Task: estimate the DD-r2SCAN result for substitutional nitrogen on the silicon site in zincblende SiGe (chemically ordered alloy, total spin moment of 1 μ_B in the 0 charge state and 0 μ_B in the -1 charge state, with the -1 state in a metastable geometry) (remark: the same atoms are lower as another defect; such barriers missed their lab check, and real ones can be far lower).
Answer: classical capture barrier from the configuration-coordinate curves (electron capture at charge 0) 0.49 eV and Marcus capture barrier (electron capture at charge 0) 0.44 eV

Task: estimate the r2SCAN result for substitutional tellurium on the oxygen site in monoclinic ZrO2 in #14 (3-fold Zr-coordinated O site, mean distance 2.09 Å, total magnetic moment 0 μB for q = +2 and 1 μB for q = +1, metastable configuration for q = +1) (remark: it has rearranged away from the named sites; one charge is never the lowest (negative U); from an extrapolated curve; such barriers missed their lab check, and real ones can be far lower).
Answer: classical capture barrier from the configuration-coordinate curves (electron capture at charge +2) 0.01 eV